Crystal, Space group, System, Method, Result
Zr2AgSe4, I41/amd, "Li substituting for Ag, 1 in 4", r²SCAN, density of states within about 0.4 eV of the Fermi level 0.438 states/eV per atom
hexagonal AlCu3(10-10) surface, "P63/mmc, #194", slab thickness = 8.9 Å, r2SCAN+D3(BJ)-ATM, surface energy 1.75 J/m2
Cu3PSe4, Pmn21, "Fe substituting for Cu (site 2 of 2), 1 in 12", r²SCAN, net spin moment of the cell 3 μB; largest spin moment on one atom 2.988 μB
MgSnCoF6, P312, -, CHGNet 0.3.0 (machine-learned potential), elastic constant C11 60.06 GPa; elastic constant C12 54.84 GPa; elastic constant C13 27.48 GPa; elastic constant C33 35.31 GPa; elastic constant C44 18.51 GPa